Simulation summary

Within PBE+D3(BJ), WMoTe4 (Pm) (+3% biaxial strain in the (001) plane) is found to have a unit-cell parameter a of 6.486 angstrom, a b-axis lattice constant of 3.580 angstrom, a lattice parameter c of 12.98 angstrom, a mass density of 8.723 g cm⁻³, a mean NN distance of 2.739 angstrom and a shortest Te–neighbor distance in the first coordination shell of 2.691 angstrom.
Within PBE+D3(BJ), TaW2SnSe3S5 (P3m1) (+1.6% biaxial strain in the (0001) plane) (remark: doubtful: the k-mesh, or the interpolation on it, may be too coarse) is found to have an atomic volume of 20 Å³ per atom.
GaAlAsSb (P3m1) (-0.8% uniaxial strain along [0001]) was studied in GGA-PBE (remark: without LO-TO splitting), where its ω_max(Γ) equals 312 cm⁻¹.
Ge3Si3N8 (Pm) (+1.5% biaxial strain in the (001) plane, other dimensions held) was studied in GGA-PBEsol, where its CBM effective mass equals 0.34 m₀.
W2S3Se (Cm) (-1% uniaxial strain along [010]) was studied in GFN1-xTB (tight binding), where its strain energy equals 1.056 meV per atom and its uniaxial stress (+ tensile, − compressive) equals -1.991 GPa.
moschelite (mercury(I) iodide) (at 2 GPa) was studied in DFT-LDA, where its hole effective mass (harmonic mean over directions) equals 0.361 m₀.
Al3AsSb2 (P3m1) (+3% uniaxial strain along [11-20], other dimensions held) was studied in GGA-PBE, where its strain energy equals 7.090 meV per atom and its uniaxial stress (+ tensile, − compressive) equals 2.637 GPa.
Within PET-OMat-S (machine-learned potential), Au2InSb (P21/m) is found to have a formation energy from the elements of -0.1 eV per atom.
Within GGA-PBE, PdNi5 (P-6m2) is found to have a magnetic moment per atom of 0.6 μB per atom.
Cr4SeTe3 (P4mm) was studied in vdW-DF-cx (remark: not the ground state), where its formation energy from the elements equals 0.1 eV per atom.
Ir7Pt (Cmmm) (-1.2% biaxial strain in the (010) plane) was studied in PET-OMAD-S (machine-learned potential), where its strain energy equals 9.210 meV per atom and its mean in-plane stress (negative in compression) equals -8.943 GPa.
Within GFN1-xTB (tight binding), β-silicon nitride is found to have a CBM effective mass of 1.25 m₀. As measured, Si3N4 (amorphous) has an electron mass of 0.5 m_e (film, approximate value).
Within GGA-PBEsol, zinc-blende HfC (F-43m) (+3% uniaxial strain along [001]) is found to have a calculated smallest valence-to-conduction band gap at the same k-point of 0.184 eV.
Within r²SCAN, Cs2ClBr (Fm-3m) is found to have a formation energy from the elements of -2.2 eV per atom.
AlB2-type tantalum diboride (-0.75% biaxial strain in the (0001) plane) was studied in PET-OMat-S (machine-learned potential), where its lowest zone-center optical phonon frequency (negative if imaginary) equals 391.4 cm⁻¹.
Within GGA-PBEsol, Cu4In3GaO8 (P2/m) (at 3 GPa) (remark: doubtful) is found to have a hole effective mass (harmonic mean over directions) of 2.712 m₀.